Calculated properties

formula; symmetry; system; functional; result
In2AlGaAs2Sb2; Pm; -; PET-MAD-S 1.6 (machine-learned potential); energy relative to the composition-weighted average of InGaAsSb and InAlAsSb in their R3m forms 1.431 meV per atom
Zr₂CN; P4/mmm; (110)-oriented surface, thickness t = 11.6 Å; PET-OMAD-S (machine-learned potential); surface energy σ 1.58 J/m2